Simulation summary

## Hf3AlN in Cmcm, (110) surface, 12.6 Å film
RPBE results
remark: doubtful: it includes the strain energy of another functional's geometry
surface energy σ: 2.16 J/m^2

## alpha-quartz GeO2 in P3221, (0001) surface, 7.5 Å film
LDA results
conduction band minimum below the vacuum level: 5.61 eV

## orthorhombic HfGeSi₂O₈ in C222, No. 21
PBEsol results
static εr: 14.3

## monoclinic YTaSe₆ in Pm, No. 6
r²SCAN+D3(BJ) results
ΔEf: -1.00 eV atom⁻¹

## tungsten(IV) telluride, As substituting for Te in a sheet, 1/24 substitution
PBEsol results
unit cell dimension a: 3.477 angstrom
vertical distance between the top and bottom atoms: 3.759 angstrom
average bond length at the dopant site (3 nearest neighbors): 2.559 angstrom
ΔA_atom/A_atom: -0.648 %

## anatase titanium(IV) oxide
MACE-MPA-0 (machine-learned potential) results
ΔEf: -3.21 eV atom⁻¹
expt.: formation enthalpy = -939.7 kJ/mol, or -3.246 eV/atom (anatase, 298 K)

## (101̄0) rhombohedral nickel monoaluminide surface in R3̄m, No. 166, film thickness 6.2 Å
RPBE results
computed bandgap energy: 0.00 eV
expt.: bulk NiAl (CsCl structure, Pm-3m): band gap = 0 eV (metallic, no gap)

## monoclinic NaH₃SeO₅ in Cc, No. 9
r2SCAN results
ΔEf: -1.12 eV atom⁻¹

## (010) orthorhombic ditantalum pentoxide surface in Cmmm, No. 65, film thickness 6.5 Å
PBEsol results
conduction band minimum below the vacuum level: 3.73 eV
expt.: Ta2O5 (phase not stated): electron affinity = 3.3 eV

## Bi₂Sb₄Te₅Se₄, 2D sheet
rSCAN results
remark: doubtful: it includes the strain energy of another functional's geometry
ΔEf: -0.21 eV atom⁻¹

## B-type scandium sesquioxide in C2/m, No. 12, neutral vacancy on the Sc sublattice (site 3 of 3), 45-atom simulation cell
PBE results
remark: doubtful: the moment doesn't fit the electron count, so bands are partly filled on this k-mesh
computed max. energy gap near EF: 3.254 eV
computed energy gap between occupied and unoccupied states: 0.000 eV
expt.: undoped Sc2O3 (Ia-3): band gap = 6.0 eV (approximate)

## AlGaN2 in P3m1, Ti substituting for Al (site 3 of 3), 16.7% Ti
r²SCAN+rVV10 results
remark: doubtful: the moment doesn't fit the electron count, so bands are partly filled on this k-mesh
cell spin magnetic moment: 0.654 Bohr magnetons
largest on-site spin moment: 0.456 Bohr magnetons